1. tetragonal Ge4 Mo7 Si12 V1 (P4/mmm): DFT (r2SCAN) bulk modulus B 201 GPa
2. trigonal Cs1 Cu1 Lu2 Se3 Te1 (P3m1): r²SCAN+rVV10 cell volume per atom 27.9 Å3/atom
3. GdBi15Te15Se16S (P1): r²SCAN+rVV10 elastic shear modulus 13 GPa, E 34 GPa
4. W5B6 (P63/mmc): DFT (r2SCAN) net spin moment 0.00 μB/atom
5. triclinic magnesium iron vanadium oxide (MgFe5V6O24) (P1): r²SCAN+U mass density 3.51 g/cm3, E_compound − E_competing phases 31 meV/atom
6. triclinic Ba4 F20 Mo5 O10 Pb1 (P1): DFT (r2SCAN) mass density 5.07 g/cm3, E_compound − E_competing phases 0 meV/atom, atomisation energy per atom 5.13 eV per atom
7. monoclinic titanium sulfide (TiS3) (P2_1/m), (1 0 1) surface: r²SCAN+rVV10 surface energy γ 0.33 J/m^2
8. cubic intermetallic YCu4Au (F-43m), (2 1 1) surface: DFT (r2SCAN) surface energy γ 1.58 J/m^2
9. orthorhombic Ag1 Br2 Cl2 Y1 (Cmmm): HSEsol calculated smallest direct band-gap energy Eg,dir 3.74 eV, mass density 4.11 g/cm3, E_compound − E_competing phases 66 meV/atom
10. monoclinic strontium aluminum sulfide (SrAl2S4) (C2/c): r²SCAN+U ΔSCF, scaled to measurement estimated energy of the first Ce³⁺ 4f–5d absorption band 3.02 eV
11. Zr (Fm-3m): DFT (r2SCAN) weighted surface energy of the Wulff shape 1.63 J/m^2, equilibrium morphology flatness 1, elongation of the Wulff shape 1, particle sphericity from the Wulff construction 0.98, formation energy of a 5 nm nanoparticle 0.361 eV per atom [measured: Zr (α (hcp), P63/mmc): mean surface energy = 1.9 J/m²]
12. Pd5Sb3 (C2/c), (33-1) surface: DFT (r2SCAN) surface energy γ 0.63 J/m^2
13. Y2CO (I41/amd): DFT (r2SCAN) cell volume per atom 15.2 Å3/atom
14. cubic cadmium beryllium telluride (CdBe3Te4) (P-43m), (1 0 0) surface: DFT (r2SCAN) surface energy γ 0.47 J/m^2
15. monoclinic Bi1 O4 P1 (P2_1/m), (1 0 1) surface: r²SCAN+rVV10 surface energy γ 0.66 J/m^2
16. orthorhombic magnesium molybdenum oxide (MgMo2O5) (Cmcm): r²SCAN+U elastic shear modulus 60 GPa, E 160 GPa